First-principles data

Zr₃NaTe₆ (P3̄1m, no. 162)
functional: DFT (r2SCAN)
bulk modulus B0: 22 GPa

AlV3O9 (C2/c)
functional: DFT (r2SCAN)
bulk modulus B0: 50 GPa

ordered Hg₀.₂₅Zn₀.₇₅Se (Pmn2₁, no. 31)
functional: r²SCAN+rVV10
bulk modulus B0: 64 GPa

Bi₂La₃Se (Immm, no. 71)
functional: DFT (r2SCAN)
bulk modulus B0: 56 GPa